DFT results

At the DFT (r2SCAN) level, a neutral vacancy on the Cl sublattice in TlKCl2 [P4/mmm] (vs. pure elements, 32 atoms/cell) shows a defect formation energy of 4.06 eV.
At the DFT-LDA level, the (10-11) surface of Y2Se3 [R-3c] (8.8 Å film) shows a valence band maximum below the vacuum level of 6.54 eV.
At the DFT-LDA level, a (11-20)-oriented zinc germanium nitride surface [R3m] (t_film = 4.8 Å) shows a valence band maximum below the vacuum level of 5.84 eV.
At the mTASK level, Rh2Si [Pnma] shows a computed bandgap energy of 0.00 eV.
According to DFT (PBEsol), substitutional Ni on the Pd site (site 3 of 3) in Pd3HfTe7Se [P3m1] (1 of 9 replaced) (remark: doubtful: it includes the strain energy of another functional's geometry) has a ΔE_sub of 0.29 eV.
According to r2SCAN+rVV10, a neutral vacancy on the Ir sublattice (next to 4 Co and 8 Ir) in CoIr3 [Pmmm] (Ir-rich case, periodic cell with 32 atoms) (remark: doubtful: it includes the strain energy of another functional's geometry) has a defect formation energy of 2.31 eV.
At the DFT (PBEsol) level, the (110) surface of Hf2Mo2C3 [C2/m] (9.0 Å film) shows a vacuum work function of 3.01 eV.
At the MACE-MPA-0 (machine-learned potential) level, Ni4Sr4SbAs3N2 [P1] shows an isotropic shear modulus μ (Hill approximation) of 19.98 GPa, a Young's modulus (Voigt–Reuss–Hill average) of 52.79 GPa, a highest Gamma-point phonon wavenumber of the calculated cell of 660.5 cm-1, an alloy formation enthalpy from the C2/m parent compounds Sr2Ni2As2N and Sr2Ni2Sb2N of 9.934 meV per atom, a polycrystalline Poisson's ratio ν (Hill average) of 0.321 and a longitudinal acoustic velocity (polycrystalline average) of 3.638 km s⁻¹.
At the PET-OMat-S (machine-learned potential) level, substitutional In on the Ge site in Sr3GeO5 [I4/mcm] (1 of 4 replaced) shows a ΔE_sub of 3.41 eV.
At the hybrid DFT (HSE06) level, a (100) film of Rh3Sn4 (about 12 Å thick, with Co for the outermost Rh) shows a density of states within about 0.2 eV of the Fermi energy of 0.415 states/eV per atom, a spin polarization P close to the Fermi level of 15.14 % and a largest atomic spin magnetic moment of 1.818 μ_B.
According to DFT (r2SCAN), a neutral N vacancy (site 3 of 6) in TaW3Mo2N6 [P3m1] (48-atom cell, from the pure elements) has a defect formation energy of 1.30 eV.
According to DFT-LDA, substitutional N on the O site (site 2 of 3) in GeS2O8 [C2/m] (1 of 24 replaced) has a net spin magnetization integrated over the cell of 1 μ_B and a largest atomic spin magnetic moment of 0.286 μ_B.
According to DFT (r2SCAN), Al5Co4Fe [P4/mmm] has a computed bandgap energy of 0.00 eV.
At the DFT (PBEsol) level, VZn2O4 [C2/m] shows a shortest interatomic contact of 1.864 angstrom.
At the DFT (r2SCAN) level, CaSc2Zn9 [C2/m] shows a lattice constant a of 9.128 angstrom, a b-axis length of 5.270 angstrom and a length of lattice vector c of 8.895 angstrom.
According to DFT (PBEsol), ordered Na0.8Li0.2I [Immm] has a lowest zone-center optical phonon frequency (negative if imaginary) of -55.93 cm-1.
According to BEEF-vdW, an atomically thin sheet of SnVSSe3 [Pm] (1L) has a density of states within about 0.2 eV of the Fermi energy of 0.554 states/eV per atom, a spin polarization P close to the Fermi level of 61.96 % and a largest atomic spin magnetic moment of 1.064 μ_B.
According to MACE-MPA-0 (machine-learned potential), substitutional Si on the C site in Zr2ScMgC [P4/mmm] (1 of 6 replaced) has a ΔE_sub of 1.76 eV.
At the optPBE-vdW level, RuMnTa2 [P4/mmm] shows a net spin moment of 0.00 μB/atom.
At the DFT (PBEsol) level, a (110) film of LaAgCu (about 8 Å thick (on the ordered crystal's own axes), with Y for the outermost La) shows a vacuum work function of 2.79 eV.
According to DFT (PBEsol), a (110)-oriented IrLaCa2 surface [Pnma] (t_film = 8.9 Å) has a specific surface energy of 0.69 J/m².
At the HISS level, a neutral Ca vacancy (14-fold site) in Ca3PdAg2 [P4/mmm] (24-atom cell) (remark: doubtful) shows a density of states within about 0.4 eV of the Fermi energy of 0.402 states/eV per atom.
At the DFT (PBEsol) level, a (001)-oriented Mo2Nb6Hf surface [C2/m] (t_film = 9.3 Å) shows a computed bandgap energy of 0.00 eV.
According to r2SCAN+D3(BJ), a (100)-oriented Zr3GeO surface [Cmcm] (t_film = 3.5 Å) has a density of states within about 0.2 eV of the Fermi energy of 0.524 states/eV per atom.